ordered W₀.₂₅Mo₀.₇₅ (P4/mmm, #123) was studied in DFT-PBE, where its density of states within about 0.2 eV of the Fermi level equals 0.577 states/eV per atom and its mean Fermi velocity equals 5.915 10⁵ m/s.
Nb₂B (P3̄m1, #164) (lattice fixed to that of Nb₂C) was studied in BLYP, where its density of states within about 0.2 eV of the Fermi level equals 0.668 states/eV per atom and its mean Fermi velocity equals 3.919 10⁵ m/s.
CdAu₃ (Pm3̄m, #221) was studied in DFT (LDA), where its density of states within about 0.2 eV of the Fermi level equals 0.301 states/eV per atom, its mean Fermi velocity equals 11.77 10⁵ m/s, its shear modulus (Hill average) equals 24.93 GPa, its Young's modulus (Hill average) equals 71.21 GPa, its elastic constant C11 equals 184.6 GPa and its elastic constant C12 equals 155.6 GPa.
L10 PtZn was studied in DFT-PBEsol, where its density of states within about 0.2 eV of the Fermi level equals 0.216 states/eV per atom, its mean Fermi velocity equals 11.41 10⁵ m/s, its Drude plasma energy (mean over directions) equals 7.463 eV, its Drude plasma energy (in the basal plane) equals 6.700 eV, its Drude plasma energy (along c) equals 8.793 eV and its resistivity times mean free path, ρλ (mean over directions) equals 10.61 10⁻¹⁶ Ω m².
Within DFT-PBEsol, TiNb2N3 (P-6m2) is found to have a density of states within about 0.2 eV of the Fermi level of 0.397 states/eV per atom, a shear modulus (Hill average) of 200.9 GPa, a Young's modulus (Hill average) of 496.9 GPa, an elastic constant C11 of 576.2 GPa, an elastic constant C12 of 193.6 GPa and an elastic constant C13 of 126.3 GPa.
ScAuGe (P63mc) was studied in WC (remark: doubtful), where its density of states within about 0.2 eV of the Fermi level equals 0.181 states/eV per atom.
SrSnP (P4/nmm, #129) was studied in r2SCAN+D3(BJ), where its density of states within about 0.2 eV of the Fermi level equals 0.262 states/eV per atom.
Within revPBE, ScAuGa (P63mc) is found to have a density of states within about 0.2 eV of the Fermi level of 0.596 states/eV per atom.
shandite-type Ni3Sn2S2 (R-3m) (+1.2% uniaxial strain along [0001]) was studied in LDA+SOC, where its density of states within about 0.2 eV of the Fermi level equals 0.525 states/eV per atom.
Within DFT-r2SCAN, D022 TiAl3 (I4/mmm) is found to have a density of states within about 0.2 eV of the Fermi level of 0.407 states/eV per atom, a mean Fermi velocity of 4.972 10⁵ m/s, a Drude plasma energy (mean over directions) of 4.407 eV, a Drude plasma energy (in the basal plane) of 4.536 eV, a Drude plasma energy (along c) of 4.137 eV and a resistivity times mean free path, ρλ (mean over directions) of 14.30 10⁻¹⁶ Ω m².
SrNa (Pm-3m) was studied in DFT-r2SCAN, where its density of states within about 0.2 eV of the Fermi level equals 0.756 states/eV per atom, its mean Fermi velocity equals 6.681 10⁵ m/s, its Drude plasma energy (mean over directions) equals 4.734 eV and its resistivity times mean free path, ρλ (mean over directions) equals 16.14 10⁻¹⁶ Ω m².
Within DFT-PBE, L12 Ni₃Ge (Pm3̄m, #221) (pressure: 12 GPa) (remark: doubtful) is found to have a density of states within about 0.2 eV of the Fermi level of 0.471 states/eV per atom.
HfPd₂Al (Fm3̄m, #225) (lattice fixed to that of HfCu₂Al) was studied in WC, where its density of states within about 0.2 eV of the Fermi level equals 0.555 states/eV per atom and its mean Fermi velocity equals 4.627 10⁵ m/s.
YPd2Sn (Fm-3m) was studied in LAK, where its density of states within about 0.2 eV of the Fermi level equals 0.489 states/eV per atom and its mean Fermi velocity equals 5.401 10⁵ m/s.
Within BLYP, delta′-NbN (P63/mmc) is found to have a density of states within about 0.2 eV of the Fermi level of 0.216 states/eV per atom and a mean Fermi velocity of 4.113 10⁵ m/s.
iridium oxide (P4₂/mnm, #136) (ε_biax = -1.2% in the (001) plane) was studied in DFT-PBE, where its density of states within about 0.2 eV of the Fermi level equals 0.466 states/eV per atom.
RbN2 (I4/mmm) was studied in DFT-PBEsol, where its density of states within about 0.2 eV of the Fermi level equals 0.633 states/eV per atom, its mean Fermi velocity equals 3.445 10⁵ m/s, its elastic constant C11 equals 24.18 GPa, its elastic constant C12 equals 28.03 GPa, its elastic constant C13 equals 0.96 GPa and its elastic constant C33 equals 100.4 GPa.
nickel trialuminide (R3̄m, #166) was studied in DFT-PBEsol, where its density of states within about 0.2 eV of the Fermi level equals 0.312 states/eV per atom and its mean Fermi velocity equals 6.722 10⁵ m/s.
Within DFT (LDA), alpha-NiS (P63/mmc) (at 15 GPa) is found to have a density of states within about 0.2 eV of the Fermi level of 0.548 states/eV per atom and a mean Fermi velocity of 3.848 10⁵ m/s.
IrCuAl₂ (P4/mmm, #123) was studied in DFT-PBEsol, where its density of states within about 0.2 eV of the Fermi level equals 0.266 states/eV per atom, its mean Fermi velocity equals 7.206 10⁵ m/s, its shear modulus (Hill average) equals 82.38 GPa, its Young's modulus (Hill average) equals 214.6 GPa, its elastic constant C11 equals 266.9 GPa and its elastic constant C12 equals 134.4 GPa.
TiTaRu₂ (P4/mmm, #123) was studied in DFT-r2SCAN, where its density of states within about 0.2 eV of the Fermi level equals 0.702 states/eV per atom, its mean Fermi velocity equals 3.580 10⁵ m/s, its Drude plasma energy (mean over directions) equals 4.707 eV, its Drude plasma energy (in the basal plane) equals 4.684 eV, its Drude plasma energy (along c) equals 4.753 eV and its resistivity times mean free path, ρλ (mean over directions) equals 10.29 10⁻¹⁶ Ω m².
Within DFT-PBE, PbSn2 (Fm-3m) is found to have a density of states within about 0.2 eV of the Fermi level of 0.430 states/eV per atom.
Within DFT-r2SCAN, copper (pressure: 16 GPa) is found to have a density of states within about 0.2 eV of the Fermi level of 0.271 states/eV per atom, a mean Fermi velocity of 11.66 10⁵ m/s, a Drude plasma energy (mean over directions) of 9.619 eV and a resistivity times mean free path, ρλ (mean over directions) of 6.230 10⁻¹⁶ Ω m². In experiments on Cu (Fm-3m) at ambient pressure, the plasma energy is 8.76 eV (Drude fit to optical data).
NiRuAl2 (P4/mmm) was studied in DFT-PBEsol, where its density of states within about 0.2 eV of the Fermi level equals 0.351 states/eV per atom, its mean Fermi velocity equals 5.318 10⁵ m/s, its shear modulus (Hill average) equals 108.7 GPa, its Young's modulus (Hill average) equals 274.3 GPa, its elastic constant C11 equals 303.1 GPa and its elastic constant C12 equals 141.1 GPa.
Within DFT-PBEsol, titanium aluminide (I4₁/amd, #141) (remark: doubtful: the average over energy may be far from the value at the Fermi level itself, and can even change the other way) is found to have a density of states within about 0.2 eV of the Fermi level of 0.592 states/eV per atom.
ReC₂ (P6₃/mmc, #194) (lattice fixed to that of ReB₂) was studied in DFT-r2SCAN, where its density of states within about 0.2 eV of the Fermi level equals 0.540 states/eV per atom, its Drude plasma energy (mean over directions) equals 7.771 eV, its Drude plasma energy (in the basal plane) equals 7.783 eV, its Drude plasma energy (along c) equals 7.746 eV, its resistivity times mean free path, ρλ (mean over directions) equals 5.437 10⁻¹⁶ Ω m² and its resistivity times mean free path, ρλ (in the basal plane) equals 5.559 10⁻¹⁶ Ω m².
Within optB88-vdW, InCu₂Sb (P6̄m2, #187) is found to have a density of states within about 0.2 eV of the Fermi level of 0.338 states/eV per atom and a mean Fermi velocity of 9.424 10⁵ m/s.
ZrW₂ (Fd3̄m, #227) (ε_biax = +1% in the (110) plane) was studied in AM05, where its density of states within about 0.2 eV of the Fermi level equals 0.461 states/eV per atom.
Within DFT-PBE, hcp yttrium is found to have a density of states within about 0.2 eV of the Fermi level of 1.991 states/eV per atom and a mean Fermi velocity of 2.565 10⁵ m/s.
TaWGe (P3m1, #156) was studied in vdW-DF-cx, where its density of states within about 0.2 eV of the Fermi level equals 0.543 states/eV per atom and its mean Fermi velocity equals 4.705 10⁵ m/s.
Within DFT-PBEsol, TaWN (P3m1, #156) (lattice fixed to that of TaWC) is found to have a density of states within about 0.2 eV of the Fermi level of 0.597 states/eV per atom, a mean Fermi velocity of 6.054 10⁵ m/s, a Drude plasma energy (mean over directions) of 7.154 eV, a Drude plasma energy (in the basal plane) of 6.763 eV, a Drude plasma energy (along c) of 7.876 eV and a resistivity times mean free path, ρλ (mean over directions) of 6.405 10⁻¹⁶ Ω m².
Within DFT-r2SCAN, bcc chromium is found to have a density of states within about 0.2 eV of the Fermi level of 0.595 states/eV per atom and a mean Fermi velocity of 5.791 10⁵ m/s.